DFT results

According to hybrid DFT (HSE06), MoO4Sr(001) (P2_1/c, monoclinic) (10.5 Å film) has an IP of 8.35 eV.

At the r²SCAN+D3(BJ) level, InLa3Sn3(100) (C2/m, monoclinic) (11.4 Å film) shows an average DOS within approximately ±0.2 eV of the Fermi level of 0.741 states/eV per atom.

According to DFT (PBEsol), a (110) film of Cr2V3W6 (about 8 Å thick (on the ordered crystal's own axes), with Mo for the outermost Cr) has a calculated band gap of 0.00 eV.

At the hybrid DFT (HSE06) level, FeIr2Ni8(100) (C2/m, monoclinic) (12.3 Å film) (remark: doubtful: the run may have ended in a false, metastable or unconverged electronic or spin state) shows an average DOS within approximately ±0.2 eV of the Fermi level of 0.249 states/eV per atom and a spin polarisation near the Fermi level of -6.98 %.

At the AM05 level, ZrNi4In (F-43m) shows an average DOS within approximately ±0.4 eV of the Fermi level of 0.846 states/eV per atom.

At the DFT (PBEsol) level, PtRh2 (P-3m1, trigonal) shows an average DOS within approximately ±0.2 eV of the Fermi level of 1.548 states/eV per atom and a mean magnitude of the group velocity on the Fermi surface of 4.228 10⁵ m/s.

At the hybrid DFT (HSE06) level, Co2GeLaN (Cmcm, orthorhombic) (remark: doubtful: the cell isn't fully relaxed) shows a calculated band gap of 0.00 eV.

According to r²SCAN+SOC, sodium substituting for magnesium (Na(Mg)) in MgO6Pt3 (Cmmm, orthorhombic) (1 in 6) (remark: doubtful: it includes the strain energy of another functional's geometry) has a ΔE_sub of 2.36 eV.

At the DFT (r2SCAN) level, Al6Co2Ni3Pt(100) (P2/m, monoclinic) (18.3 Å film) shows an average nearest-neighbor distance of 2.472 Å, a slab thickness d between the centres of the outermost atoms of 16.66 Å and a shortest interatomic distance of 2.419 Å.

According to DFT (PBEsol), rhenium substituting for manganese (Re(Mn)) in CuIn2MnS4 (I-42m, tetragonal) (1 in 4) has an average DOS within approximately ±0.4 eV of the Fermi level of 0.371 states/eV per atom, a spin polarisation near the Fermi level of -28.76 %, a cell spin magnetic moment of 13.48 μ_B and a largest atomic spin magnetic moment of 4.016 μ_B.

At the DFT (r2SCAN) level, CoHf6N2Zn5 (Cm, monoclinic) (close pair) (remark: doubtful: the average over energy may be far from the value at the Fermi level itself, and can even change the other way) shows an average DOS within approximately ±0.4 eV of the Fermi level of 0.546 states/eV per atom.

At the hybrid DFT (HSE06) level, Sn substituting for Bi in Sc4ZrNi2Bi (Fmmm) (1 in 4) shows a ΔE_sub of 0.08 eV.

At the hybrid DFT (HSE06) level, Ba2Pt(11-20) (R-3m, rhombohedral) (9.0 Å film) (remark: doubtful: it includes the strain energy of another functional's geometry) shows a surface energy γ of 0.48 J m-2.

According to r²SCAN+rVV10, Nb5Ni (Cmmm) has an average DOS within approximately ±0.2 eV of the Fermi level of 0.946 states/eV per atom.

According to optPBE-vdW, Cl2CrI (Cmcm, orthorhombic) (remark: not the ground state) has an E_form of -1.12 eV atom⁻¹. As measured, Cl2CrI (phase not stated) has a formation enthalpy of -100 kcal/mol (298 K).

At the hybrid DFT (HSE06) level, Li5N4Re (Pmmn, orthorhombic) shows a calculated largest Eg near the Fermi energy of 3.960 eV and a calculated electronic gap between occupied and empty levels of 3.960 eV.

At the DFT (LDA) level, AsSe2 (C2/m, monoclinic) (remark: doubtful: it includes the strain energy of another functional's geometry) shows an E_form of -0.03 eV atom⁻¹.

At the DFT (LDA) level, Al2B3GaN6 (P31m, trigonal) (remark: doubtful: it includes the strain energy of another functional's geometry) shows an E_form of -1.16 eV atom⁻¹.

According to r²SCAN-L, sulfur substituting for selenium (S(Se)) (3-fold site) in Co4InSe8 (I-4m2, tetragonal) (1 in 16) has an average DOS within approximately ±0.4 eV of the Fermi level of 0.661 states/eV per atom.

According to DFT (r2SCAN), molybdenum substituting for vanadium (Mo(V)) in gamma-H2V (1 in 16) has a ΔE_sub of 0.99 eV.

According to N12, a neutral In-on-Ga antisite (site 3 of 3) in InGaAsSb (Pmm2) (24-atom cell, from the pure elements) (remark: doubtful: it includes the strain energy of another functional's geometry) has a formation energy of 0.19 eV.

At the hybrid DFT (HSE06) level, the (100) surface of Sn2Te5 (C2/m) (11.7 Å film) shows a surface energy γ of 0.05 J m-2.

At the DFT (r2SCAN) level, calcium substituting for barium (Ca(Ba)) in BaNiPdZn (R3m, rhombohedral) (1 in 8) shows an a of 4.331 Å, a c of 16.20 Å, an avg. dopant–NN distance (14 neighbors) of 3.431 Å and an atomic volume change ΔΩ/Ω0 of -1.624 %.

At the DFT (r2SCAN) level, gallium substituting for aluminum (Ga(Al)) in AlCaCu (P31m, trigonal) (1 in 9) shows an average DOS within approximately ±0.4 eV of the Fermi level of 0.495 states/eV per atom.